| Crystal | Case | Functional | Remark | Electron affinity [eV] |
|---|---|---|---|---|
| Bi2Te3 | isolated sheet, two layers, parallel, Te over a deeper Te | HSE06 | - | 4.32 |
| MoS2 | sheet, two layers, turned 180°, S over S | MS2 | - | 4.25 |
| SnS2 | isolated sheet | PBE+D3(BJ) | - | 5.17 |
| SbBiSeTe2 | sheet | HSE06 | doubtful | 4.24 |
| CdCl2 | isolated sheet, two layers, turned 180°, Cl over Cl | LDA | - | 4.28 |
| VTeSe | isolated sheet | PBE | doubtful | 4.74 |
| InGaSe2 | isolated sheet, two layers, parallel, Se over Se | r2SCAN+rVV10 | doubtful | 4.54 |
| Si3H | isolated sheet, two layers, parallel, H over a hollow | PBE0@PBE | - | 3.15 |
| InTe | isolated sheet, two layers, parallel, Te over Te | r2SCAN+D3(BJ) | - | 3.83 |
| WSe2 | isolated sheet, two layers, turned 180°, Se over Se | r2SCAN+rVV10 | - | 3.72 |
| MoTe2 | isolated sheet, two layers, turned 180°, Te over a hollow | PBE+D3(BJ) | - | 3.78 |
| PbBr2 | isolated sheet, two layers, parallel, Br over Br | HSE06@PBE | - | 4.00 |